Simulation summary

DFT-r2SCAN run on orthorhombic SrTaNO₂ (010) [Pmc2₁], 23.0 Å thick film (remark: doubtful: it includes the strain energy of another functional's geometry) finished: surface energy = 1.9 J/m2
DFT-PBEsol run on rhombohedral LiSn₂As₂ (112̄0) [R3̄m], 6.0 Å thick film finished: mean distance to the nearest neighbour = 2.651 Å, distance between the film's outermost nuclei = 4.588 Å, shortest distance between two atoms = 2.494 Å